Within PBE, CdZnSSe (R3m, No. 160) is found to have a ρ_calc of 4.832 g cm⁻³, an average nearest-neighbor distance of 2.440 Å, a lattice parameter along the a axis of 4.123 Å, a lattice parameter c of 20.23 Å and an average distance from Zn to its 4 nearest neighbors of 2.471 Å. Within LDA, AlGaAsSb (Pm, No. 6) (superlattice with a 2 + 2 repeat) is found to have a ρ_calc of 4.817 g cm⁻³, an average nearest-neighbor distance of 2.490 Å, a lattice parameter along the a axis of 8.319 Å, a lattice parameter b of 4.153 Å, a lattice parameter c of 11.71 Å and a lattice angle β of the conventional cell of 90.13 degrees. Within PBEsol, MgZnSe2 (Pca2_1, No. 29) (superlattice with a 2 + 2 repeat) is found to have a ρ_calc of 4.242 g cm⁻³, an average nearest-neighbor distance of 2.474 Å, a lattice parameter along the a axis of 7.081 Å, a lattice parameter b of 8.238 Å, a lattice parameter c of 6.647 Å and an average distance from Zn to its 4 nearest neighbors of 2.449 Å. Within PBEsol, Ti2NbVCr2N6 (P-3m1) (2 + 2 superlattice) is found to have a ρ_calc of 6.485 g cm⁻³, an average nearest-neighbor distance of 2.068 Å, a lattice parameter along the a axis of 2.972 Å, a lattice parameter c of 28.63 Å, an average distance from Nb to its 6 nearest neighbors of 2.173 Å and an average distance from V to its 6 nearest neighbors of 2.071 Å.